Simulation summary

amorphous InGaZnO4 with 6.9 OH per nm², surface Ga atom (bonded to 5 O; 4.4 Å below the adsorbate-free surface's top heavy atom) beside intact adsorbed SiHCl3, coverage 0.86 per nm² by HSE06 ΔSCF on r2SCAN+rVV10 geometries (remark: its lab check passed, but had no case like this; one small patch, and a learned potential made the glass; the surface is metastable, as it has a lower form; at best metastable, as a reacted form is lower; a bond of the surface opens) => core-level Ga 2p3/2 binding-energy shift (relative to the substrate's own line) 0.14 eV
OH-terminated amorphous SiO<sub>2</sub> (4.1 OH nm⁻²), reaction [C2H2N3]* + MoO2Cl2 → Cl* + [C2H2N3]MoO2Cl at a full inhibitor layer of 1,2,4-triazole (bound by triazole + OH* → C2H2N3* + H2O; 3.4 per nm²), less one molecule per cell,, supercell area of 1.45 nm² by ωB97M-V//r2SCAN+rVV10 (remark: not checked against measurements; one patch of a glass that a learned potential made; the slab has a lower form) => transition-state energy (relative to the separated reactants) -0.02 eV, activation barrier (from the adsorbed state) 1.13 eV, reaction energy (from the separated reactants to the separated products) 0.51 eV